First-principles data

We ran DFT-PBEsol on the band of the N-C stretch of CH3 bonded to N (mixed with the N-C stretch of CH2 bonded to C and N; C-C stretch of CH3 bonded to C; the higher in wavenumber of 2 such; one mode per cell) at the reacting site after the step O-H* + Hf(NEtMe)4 → O-Hf(NEtMe)3* + HNEtMe on OH/H-terminated Si(100)-(2×1) (one of each per dimer, all OH on the same side of the dimer row) (1.2 nm² cell) (remark: not checked against measurements; the product may have lower forms; rough, from few k-points) and found that its infrared intensity (per cell, summed over both in-plane directions) is 28 km/mol.
When the band of the rock of CH3 bonded to N (mixed with the antisymmetric deformation of CH3 bonded to N; Si-N stretch of N bonded to two C and Si; the highest in wavenumber of 4 such; one mode per cell) at the reacting site after the step Hf-O-H* + SiH(NMe2)3 → Hf-O-SiH(NMe2)2* + HNMe2 (earlier: HfCl4 binds at O-H and loses Cl as HCl, then H2O replaces the grafted group's Cl with OH, releasing HCl (three times)) on α-cristobalite SiO2(101) with 4.9 single silanols per nm² (1.6 nm² cell) is calculated with DFT-PBEsol (remark: not checked against measurements; the product may have lower forms; rough, from few k-points), the infrared intensity (per cell, summed over both in-plane directions) is 96 km/mol.
We ran rev-vdW-DF2 on the band of the bend of OH bonded to two Al (the highest in wavenumber of 3 such; 6 modes per cell) at the reacting site before the step O-H* + HfBr4 → O-HfBr3* + HBr on hydroxylated α-Al2O3(0001) surface with 15.3 bridging OH groups per nm² (1.4 nm² cell) (remark: not checked against measurements) and found that its infrared intensity (per cell, field normal to the surface) is 49 km/mol.
When the band of the rock of CH2 bonded to C and N (mixed with the rock of CH3 bonded to C; 2 modes per cell) at the reacting site after the step Si-H* + Hf(NEtMe)4 → Si-Hf(NEtMe)3* + HNEtMe on Si0.5Ge0.5(100)-(2×1) with the single dangling bond of every dimer atom passivated by H (1.2 nm² cell) is calculated with DFT-PBEsol (remark: not checked against measurements; one random arrangement of the alloy; the product may have lower forms; rough, from few k-points), the infrared intensity (per cell, summed over both in-plane directions) is 15 km/mol.
When the band of the rock of CH3 bonded to Si (the 3rd highest in wavenumber of 3 such; one mode per cell) at the reacting site after the step N-H* + SiMe3(NMe2) → N-SiMe3* + HNMe2 on aminated m-HfO2(001) carrying 3.8 μ2-NH2 and 3.8 μ2-OH per nm² (1.1 nm² cell) is calculated with rev-vdW-DF2 (remark: not checked against measurements; the product may have lower forms), the infrared intensity (per cell, field normal to the surface) is 0.0 km/mol.
When the band of the scissor of NH2 bonded to Hf and Si (3 modes per cell) at the reacting site before the step N-HfCl3* + N2H4 → N-HfCl2(NHNH2)* + HCl (earlier: HfCl4 binds at N-H and loses Cl as HCl) on β-Si3N4(0001) surface terminated with 6.0 NH2 and 6.0 NH per nm² (1.5 nm² cell) is calculated with DFT-PBEsol (remark: not checked against measurements; rough, from few k-points), the infrared intensity (per cell, summed over both in-plane directions) is 16 km/mol.
When the band of the C-C stretch of CH bonded to two C and Rh (mixed with the bend of CH bonded to two C and Rh; the highest in wavenumber of 3 such; 2 modes per cell) at the reacting site after the step RuCp2 → Ru(C5H5)* + C5H5* on pristine Rh(111) slab (1.0 nm² cell) is calculated with r2SCAN+rVV10 (remark: not checked against measurements; the product may have lower forms), the infrared intensity (per cell, field normal to the surface) is 0.0 km/mol.
When the band of the torsion of CH3 bonded to Si (mixed with the torsion of CH3 bonded to N; one mode per cell) at the reacting site after the step SiMe3* → SiMe2* + Me* (earlier: SiMe3(NMe2) dissociates at its bond to NMe2) on bare Ru(0001) (1.0 nm² cell) is calculated with r2SCAN+rVV10 (remark: not checked against measurements; the product may have lower forms), the infrared intensity (per cell, field normal to the surface) is 0.2 km/mol.
When the band of the antisymmetric W-F stretch of F bonded to W (mixed with the Ga-O stretch of OH bonded to Ga and In; 2 modes per cell) at the reacting site after the step O-H* + O-WF5* → (O)2WF4* + HF (earlier: WF6 binds at O-H and loses F as HF) on amorphous InGaZnO4 with 6.9 OH per nm² (1.2 nm² cell) is calculated with DFT-PBEsol (remark: not checked against measurements; one small patch, and a learned potential made the glass; the product may have lower forms), the infrared intensity (per cell, field normal to the surface) is 8.4 km/mol.
We ran DFT-PBEsol on the band of the bend of GeH bonded to three Ge (8 modes per cell) at the reacting site after the step Ge-H* + SiMe3(NMe2) → Ge-SiMe3* + HNMe2 on H–Ge(111) (one Ge–H bond per surface Ge) (1.2 nm² cell) (remark: not checked against measurements; the product may have lower forms) and found that its infrared intensity (per cell, field normal to the surface) is 0.5 km/mol.
When the band of the rock of CH3 bonded to Si (mixed with the rock of CH3 bonded to Mo and Si; the higher in wavenumber of 2 such; one mode per cell) at the reacting site before the step Cl* + SiMe3* → SiMe3Cl (earlier: SiMe3Cl dissociates at its bond to Cl) on bare Mo(110) (1.1 nm² cell) is calculated with rev-vdW-DF2 (remark: not checked against measurements), the infrared intensity (per cell, field normal to the surface) is 0.0 km/mol.
When the band of the antisymmetric Ga-N stretch of N bonded to three Ga and Si (mixed with the Ga-N stretch of N bonded to two C and Ga; the lower in wavenumber of 2 such; one mode per cell) at the reacting site after the step SiMe3(NMe2) → SiMe3* + NMe2* on bare GaN(10-10) (1.0 nm² cell) is calculated with DFT-PBEsol (remark: not checked against measurements; the product may have lower forms; rough, from few k-points), the infrared intensity (per cell, summed over both in-plane directions) is 160 km/mol.